Q: What does DFT-r2SCAN give for MnFePt2 (space group P4/mmm)?
A: The density is 14.56 g/cm³, the energy above competing phases is 42 meV/atom, the cohesive energy is 5.32 eV/atom and the states at Fermi level is 0.70 per eV per atom.